Computed values

InSiZr6 (Pm-3, cubic) by PBEsol => mean atomic volume 21 Å³/atom
Ga3PAsN (Imm2) by r2SCAN => density 5.167 g/cm³, mean nearest-neighbour (NN) spacing 2.212 angstrom, unit-cell edge length a 3.701 angstrom, unit-cell parameter b 3.702 angstrom, unit cell dimension c 15.44 angstrom, mean distance between the nitrogen site and the 4 closest atoms 2.088 angstrom
W2Si (P-3m1), on the lattice of W2Al by HISS+SOC => N(E) within ~0.2 eV of E_F 0.516 states/eV per atom, average Fermi velocity 6.852 10⁵ m/s
MgTe3Zn2 (P3m1, trigonal) by GAM => heat of formation -0.4 eV per atom